Formula	Case	Theory	Remark	Result
Si•(Si₂Ge) dangling bond near the HfO2/SiO2/Si0.75Ge0.25(001) interface with the Si0.75Ge0.25 held to the Si in-plane lattice	0.4 Å into the Si0.75Ge0.25 from interface 1, the upper (001) face of Si0.75Ge0.25 against SiO2, total charge +1, reaction: Si-H + H on an anion → bare Si + H2	r2SCAN + transition-state theory with a kT/h prefactor	one path at one site in one model; the reactants have a lower arrangement; the same calculation in HSE06 missed its lab check	log10 kf (kf in s⁻¹, ZPE-corrected) at 125 °C 1.7; log10 kf (kf in s⁻¹, ZPE-corrected) at 400 °C 6.5
near-interface oxygen vacancy in a-Al2O3/a-In3GaZn2O8	0.4 Å into the amorphous In3GaZn2O8 from interface 1, total charge +2, reaction: H in the O vacancy + H on a nearby anion → the vacancy + H2	r2SCAN + transition-state theory with a kT/h prefactor	one path at one site in one model; not checked against measurements	log10 kf (kf in s⁻¹, ZPE-corrected) at 125 °C 1.9; log10 kf (kf in s⁻¹, ZPE-corrected) at 400 °C 6.6; log10 of the ZPE-corrected reverse rate constant in s⁻¹ at 125 °C 6.2; log10 of the ZPE-corrected reverse rate constant in s⁻¹ at 400 °C 9.2
As DB (AsGaIn back-bonded) near Al2O3/In0.5Ga0.5As(001) with As termination	1.3 Å into the In0.5Ga0.5As from interface 1, the upper As-terminated (001) face of In0.5Ga0.5As against Al2O3, total charge 0, reaction: As-H → bare As + H in a nearby bond	r2SCAN + transition-state theory with a kT/h prefactor	one path at one site in one model; the bonds that change differ from those named; a higher saddle may be missing; not checked against measurements	log10 kf (kf in s⁻¹, ZPE-corrected) at 125 °C -0.5; log10 kf (kf in s⁻¹, ZPE-corrected) at 400 °C 5.2; log10 of the ZPE-corrected reverse rate constant in s⁻¹ at 125 °C 4.9; log10 of the ZPE-corrected reverse rate constant in s⁻¹ at 400 °C 8.4
vacant S site near the amorphous Al2O3/monolayer MoS2 interface	1.5 Å into the monolayer MoS2 from interface 1, total charge 0, reaction: the S vacancy + H2 → 2 H on its cations	r2SCAN+rVV10 + transition-state theory with a kT/h prefactor	one path at one site in one model; a lower spin state wasn't relaxed; not checked against measurements	log10 kf (kf in s⁻¹, ZPE-corrected) at 125 °C 4.3; log10 kf (kf in s⁻¹, ZPE-corrected) at 400 °C 8.0; log10 of the ZPE-corrected reverse rate constant in s⁻¹ at 125 °C 1.4; log10 of the ZPE-corrected reverse rate constant in s⁻¹ at 400 °C 6.3
Si_3≡C• defect near the interface of SiO2 on the polar faces of 4H-SiC	0.8 Å into the 4H-SiC from interface 2, the C face, (000-1), of 4H-SiC against SiO2, total charge 0, reaction: among the atoms of C• + HCl, a step that breaks Cl-H and forms Si-Cl and O-H	r2SCAN+rVV10 + transition-state theory with a kT/h prefactor	one path at one site in one model; a more direct path may be much lower; not checked against measurements	log10 kf (kf in s⁻¹, ZPE-corrected) at 125 °C -6.5; log10 kf (kf in s⁻¹, ZPE-corrected) at 400 °C 1.7; log10 of the ZPE-corrected reverse rate constant in s⁻¹ at 125 °C 10.6; log10 of the ZPE-corrected reverse rate constant in s⁻¹ at 400 °C 11.8
an O dangling bond (backed by one Si) near the interface of SiO2 on Si0.75Ge0.25(001) strained to Si	5.3 Å into the amorphous SiO2 from interface 1, total charge 0, reaction: O-H → bare O + H on a nearby anion	r2SCAN + transition-state theory with a kT/h prefactor	one path at one site in one model; not checked against measurements	log10 kf (kf in s⁻¹, ZPE-corrected) at 125 °C -22.5; log10 kf (kf in s⁻¹, ZPE-corrected) at 400 °C -7.8; log10 of the ZPE-corrected reverse rate constant in s⁻¹ at 125 °C 8.4; log10 of the ZPE-corrected reverse rate constant in s⁻¹ at 400 °C 10.5
O3≡Si• dangling bond near the SiO2/Si0.5Ge0.5(001) interface, with the Si0.5Ge0.5 pseudomorphically strained to Si	3.6 Å into the amorphous SiO2 from interface 2, total charge 0, reaction: Si• + HF → Si-F + H	HSE06 + transition-state theory with a kT/h prefactor	one path at one site in one model; the released atom ends up bonded, not free; not checked against measurements	log10 kf (kf in s⁻¹, ZPE-corrected) at 125 °C 1.4; log10 kf (kf in s⁻¹, ZPE-corrected) at 400 °C 6.3
an O vacancy near the interface of amorphous Al2O3 on amorphous InGaZnO4	1.4 Å into the amorphous Al2O3 from interface 2, total charge 0, reaction: the O vacancy + H2 → 2 H on its cations	RPBE + transition-state theory with a kT/h prefactor	one path at one site in one model; not checked against measurements	log10 kf (kf in s⁻¹, ZPE-corrected) at 125 °C -3.9; log10 kf (kf in s⁻¹, ZPE-corrected) at 400 °C 3.2; log10 of the ZPE-corrected reverse rate constant in s⁻¹ at 125 °C -8.2; log10 of the ZPE-corrected reverse rate constant in s⁻¹ at 400 °C 0.6
Al(N)3 dangling-bond defect near the interfaces of Si3N4 with the polar faces of Al0.25Ga0.75N	0.7 Å into the Al0.25Ga0.75N from interface 1, the metal face, (0001), of Al0.25Ga0.75N against Si3N4, total charge 0, reaction: Al• + H2 → Al-H + H	r2SCAN+rVV10 + transition-state theory with a kT/h prefactor	one path at one site in one model; the H2 is bound to the site; the released atom ends up bonded, not free; not checked against measurements	log10 kf (kf in s⁻¹, ZPE-corrected) at 125 °C 7.0; log10 kf (kf in s⁻¹, ZPE-corrected) at 400 °C 9.6; log10 of the ZPE-corrected reverse rate constant in s⁻¹ at 125 °C 0.0; log10 of the ZPE-corrected reverse rate constant in s⁻¹ at 400 °C 5.5
regular Si-N bond near the interface of Si2N2O on Si(001)	2.2 Å into the amorphous Si2N2O from interface 1, total charge 0, reaction: Si-N + H2 → Si-H + H-N	RPBE + transition-state theory with a kT/h prefactor	one path at one site in one model; not checked against measurements	log10 kf (kf in s⁻¹, ZPE-corrected) at 125 °C 0.8; log10 kf (kf in s⁻¹, ZPE-corrected) at 400 °C 6.0; log10 of the ZPE-corrected reverse rate constant in s⁻¹ at 125 °C -4.6; log10 of the ZPE-corrected reverse rate constant in s⁻¹ at 400 °C 2.8
near-interface oxygen vacancy in a-HfO2/a-InGaZnO4	0.7 Å into the amorphous HfO2 from interface 2, total charge +1, reaction: H in the O vacancy → the vacancy + H on a nearby anion	HSE06 + transition-state theory with a kT/h prefactor	one path at one site in one model; not checked against measurements	log10 kf (kf in s⁻¹, ZPE-corrected) at 125 °C -10.8; log10 kf (kf in s⁻¹, ZPE-corrected) at 400 °C -0.9; log10 of the ZPE-corrected reverse rate constant in s⁻¹ at 125 °C 8.5; log10 of the ZPE-corrected reverse rate constant in s⁻¹ at 400 °C 10.5
near-interface N dangling bond with three Ga back bonds for Si3N4 on polar-oriented GaN	0.8 Å into the GaN from interface 2, the N face, (000-1), of GaN against Si3N4, total charge 0, reaction: N• + H2 → N-H + H	LC-ωPBE + transition-state theory with a kT/h prefactor	one path at one site in one model; the released atom ends up bonded, not free; the reactants have a lower arrangement; not checked against measurements	log10 kf (kf in s⁻¹, ZPE-corrected) at 125 °C 10.8; log10 kf (kf in s⁻¹, ZPE-corrected) at 400 °C 11.9
near-interface Si dangling-bond defect backed by one Si and two O in SiO2 on Si(001) (model 2)	0.9 Å into the amorphous SiO2 from interface 1, total charge 0, reaction: Si-H → bare Si + H in a nearby bond	r2SCAN + transition-state theory with a kT/h prefactor	one path at one site in one model; more than one step, with one saddle converged; the same calculation in HSE06 missed its lab check	log10 kf (kf in s⁻¹, ZPE-corrected) at 125 °C -24.4; log10 kf (kf in s⁻¹, ZPE-corrected) at 400 °C -8.9; log10 of the ZPE-corrected reverse rate constant in s⁻¹ at 125 °C 8.6; log10 of the ZPE-corrected reverse rate constant in s⁻¹ at 400 °C 10.6
O vacancy close to the o-HfO2(100)/a-SiO2 heterointerface	0.7 Å into the orthorhombic HfO2 from interface 1, total charge +1, reaction: H in the O vacancy → the vacancy + H on a nearby anion	HISS + transition-state theory with a kT/h prefactor	one path at one site in one model; not checked against measurements	log10 kf (kf in s⁻¹, ZPE-corrected) at 125 °C -28.8; log10 kf (kf in s⁻¹, ZPE-corrected) at 400 °C -11.5; log10 of the ZPE-corrected reverse rate constant in s⁻¹ at 125 °C 8.2; log10 of the ZPE-corrected reverse rate constant in s⁻¹ at 400 °C 10.4
vacant S site near the amorphous HfO2/monolayer MoS2 interface	1.5 Å into the monolayer MoS2 from interface 1, total charge +1, reaction: H in the S vacancy → the vacancy + H on a nearby anion	r2SCAN+rVV10 + transition-state theory with a kT/h prefactor	one path at one site in one model; not checked against measurements	log10 kf (kf in s⁻¹, ZPE-corrected) at 125 °C -6.2; log10 kf (kf in s⁻¹, ZPE-corrected) at 400 °C 1.8
silicon dangling bond backed by one germanium, one oxygen and one silicon atom near the interface of HfO2/SiO2 on Si0.5Ge0.5(001) strained to the silicon lattice	0.7 Å into the Si0.5Ge0.5 from interface 1, the upper (001) face of Si0.5Ge0.5 against SiO2, total charge 0, reaction: Si• + H2O → Si-OH + H	r2SCAN+rVV10 + transition-state theory with a kT/h prefactor	one path at one site in one model; the released atom ends up bonded, not free; not checked against measurements	log10 kf (kf in s⁻¹, ZPE-corrected) at 125 °C -11.6; log10 kf (kf in s⁻¹, ZPE-corrected) at 400 °C -1.4